Calculated properties

bare (111) surface of cubic bixbyite Y2O3, etch step *OH + *OH → *O + H2O(g) (H2O forming from OH and a neighbouring OH; once the site has reacted with 2 HCl), 1.94 nm² surface cell / RPBE//r2SCAN+rVV10 (remark: not checked against measurements; other bonds change too; the initial surface may have a lower form) / reaction energy (to the separated products, at the best site found): 2.31 eV
elementary step CH3CH2OH* → CH3CH2O* + H* on CH2CHCHCH2-covered Mo(110) with 1.8 preadsorbed CH2CHCHCH2 per nm², surface cell area 1.12 nm² / r2SCAN+rVV10//rev-vdW-DF2 (remark: not checked against measurements; the layer has a lower arrangement that the search missed) / reaction energy E_rxn, non-interacting separate adsorbates: -1.91 eV
α-cristobalite SiO2(101) with 4.9 single silanols per nm², reaction O-WCl4* + N2H4 → O-WCl3(NHNH2)* + HCl (co-reactant's ligand exchange; following O-H* + WCl5 → O-WCl4* + HCl; the grafted W is bonded to one O and one OH of the surface), 1.63 nm² cell / r2SCAN+rVV10 (remark: not checked against measurements; other bonds change too) / energy change on going from the separated reactants to the separated products: 0.02 eV / product-complex energy relative to the separated reactants (products adsorbed, not yet desorbed): -0.75 eV / desorption energy of the gaseous product: 0.77 eV
reaction CO* → C* + O* on Al-terminated γ-TiAl(110) precovered with 13.9 N per nm², surface cell area 1.37 nm² / rev-vdW-DF2 (remark: not checked against measurements; the surface itself rearranges; the layer rearranges into a higher form than its reference, and a lower one may exist; the layer rearranges into a lower form than its reference; an adsorbed state may be short-lived; the layer has a lower arrangement that the search missed; may include a further rebuilding of the surface) / reaction energy E_rxn, non-interacting separate adsorbates: -2.06 eV
reaction NiCp(NO)* + O* → Ni(NO)* + cyclo[CH(O)CHCHCHCH]* on Ni(111) / RPBE//rev-vdW-DF2 (remark: this method puts whole depositions too far uphill; a ligand is bound by another atom than usual) / reaction energy E_rxn, non-interacting separate adsorbates: 1.51 eV
β-Si3N4(0001) with 6.0 NH2 and 6.0 NH per nm², etch step (*N)2(*NH)SiF + HF(g) + HF(g) → (*N)(*NH)SiF2 + *NH + HF(g) (HF breaking the Si-N back bond (to *N), with a second HF as the proton's relay), 1.50 nm² cell / ωB97M-V//r2SCAN+rVV10 with a CCSD(T) cluster correction (remark: not checked against measurements) / energy change of reaction, separated reactants to products after desorption: 0.16 eV / final-state energy before desorption, relative to the separated reactants: -0.15 eV
the reaction Cu(CF3C(O)CC(CF3)O)(cod)* → Cu(cod)* + CF3C(O)CC(CF3)O* on Al/Cu-terminated θ-CuAl2(101), cod: 1,5-cyclooctadiene / optB88-vdW//rev-vdW-DF2 (remark: this method puts whole depositions too far uphill) / reaction energy E_rxn, non-interacting separate adsorbates: -0.84 eV
the reaction Ta(CH3)(NH2)Cl2* → Ta(CH3)Cl2* + NH2* on N-terminated ε-TaN(10-11) / optB88-vdW//rev-vdW-DF2 (remark: this method puts whole depositions too far uphill) / reaction energy E_rxn, non-interacting separate adsorbates: -0.59 eV
decomposition of adsorbed AlH(CH3)Cl to adsorbed AlHCl and adsorbed CH3 on Al/Ru-terminated RuAl(110) / optB88-vdW//rev-vdW-DF2 (remark: this method puts whole depositions too far uphill) / reaction energy E_rxn, non-interacting separate adsorbates: -0.03 eV
reaction Hf(CH3O)(MeCp)2N* → Hf(CH3O)(MeCp)2* + N* on Hf/N-terminated HfN(100) / r2SCAN+rVV10//rev-vdW-DF2 (remark: this method puts whole depositions too far uphill) / reaction energy E_rxn, non-interacting separate adsorbates: 2.19 eV
Ir(CO)* → Ir* + CO* step on an IrAl(110) surface terminated by both Al and Ir and precovered with 6.8 Al(CH3) per nm², surface cell area 1.02 nm² / r2SCAN+rVV10//rev-vdW-DF2 (remark: this method puts whole depositions too far uphill; the layer rearranges into a higher form than its reference, and a lower one may exist) / reaction energy E_rxn, non-interacting separate adsorbates: 2.25 eV
hydrogen transfer from cyclo[CH2CH2CH2CH2CH2CH2]* to the mixed Mo–Si-terminated tetragonal MoSi2(110) surface, giving cyclo[CH2CH2CH2CH2CH2CH]* + H* / RPBE//rev-vdW-DF2 (remark: not checked against measurements) / reaction energy E_rxn, non-interacting separate adsorbates: 0.79 eV